Q: What does HSE06 on r²SCAN geometries give for a Zn atom (bonded to 4 O; 3.19 Å from the defect) at an O vacancy holding one H (charge +1; as H on metal; the missing O was bonded to 1 In, 1 Ga and 1 Zn; nearest metals Zn at 1.9 Å, In at 2.1 Å, Ga at 2.7 Å, Zn at 3.4 Å and Zn at 3.4 Å) in low-density amorphous InGaZnO<sub>4</sub> (5.53 g/cm³) (remark: such values missed their lab check; a learned potential made the glass; includes a lasting rearrangement of the glass; the sign means little, as η is near 1)?
A: The C_Q (e²qQ/h) of ⁶⁷Zn is -28.9 MHz.